HSEsol predicts that ordered Sn<sub>0.875</sub>Si<sub>0.125</sub> (#160) has a calculated energy band gap of 0.0 eV.
TASK predicts that Cu<sub>2</sub>ScLaO<sub>2</sub>Te<sub>2</sub> (#99) has a calculated energy band gap of 0.9 eV.